{"formula": "monoclinic BeZn3S2Se2", "sg": "Pm", "xc": "HISS", "calculated band gap [eV]": 3.47}
{"formula": "rhombohedral ordered In0.5Ga0.5S0.5Se0.5", "sg": "R3m", "case": "(0001) in-plane biaxial strain of -1%", "xc": "LDA (VWN)", "calculated band gap [eV]": 0.66}
{"formula": "InGeSbSe4", "sg": "R3m", "case": "+4.5% shear strain between [11-20] and [0001]", "xc": "HSE06", "calculated band gap [eV]": 0.22}
{"formula": "orthorhombic NaAlPoTe", "sg": "Ima2", "xc": "M06-HF", "calculated band gap [eV]": 6.31}
{"formula": "rhombohedral ordered Ga0.4Al0.6P0.2Sb0.8", "sg": "R3m", "case": "+4.5% [0001]/[11-20] shear strain", "xc": "PBEsol", "remark": "doubtful: the gap is so narrow that the bands may be crossed or inverted", "calculated band gap [eV]": 0.02}
{"formula": "Sc2InGaO6", "sg": "P-3m1", "xc": "DD-r2SCANH", "calculated band gap [eV]": 4.73}
{"formula": "orthorhombic ordered Sn0.5Ge2.5C", "sg": "Cmm2", "xc": "HSE03", "calculated band gap [eV]": 0.00}
{"formula": "monoclinic ordered Ga0.25Sc0.25Al0.5N", "sg": "Cm", "xc": "HSE06", "calculated band gap [eV]": 3.26}
{"formula": "cubic TaCu3", "sg": "Fm-3m", "xc": "LDA", "calculated band gap [eV]": 0.00}
{"formula": "monoclinic Sr2Ca4TeSe5", "sg": "C2", "case": "+2.25% [100]/[010] shear strain", "xc": "DD-r2SCANH", "calculated band gap [eV]": 3.46}
{"formula": "orthorhombic Y2Co3RuP4", "sg": "C222", "xc": "PBEsol+DMFT", "calculated band gap [eV]": 0.00}
{"formula": "orthorhombic BN (boron nitride)", "sg": "Fmm2", "xc": "r2SCAN", "calculated band gap [eV]": 3.96, "lab value": "BN (hexagonal, P63/mmc): band gap = 6.4 eV (approximate)"}